Simulation summary

[HSE06] ferroelectric orthorhombic hafnium oxide, silicon-on-hafnium substitution, charge +1, spin 1/2, about C1 symmetry, nucleus: Hf with 7 O at 2.10 to 2.24 Å, 3.62 Å from the atom with the most spin (remark: the electron may be partly the host's own; the isotropic part lacks core polarization): ¹⁷⁷Hf A-tensor eigenvalue of smallest magnitude = -7.21 MHz, principal component of A(¹⁷⁷Hf) with the second-largest magnitude = -7.72 MHz, ¹⁷⁷Hf A-tensor eigenvalue of largest magnitude = -8.08 MHz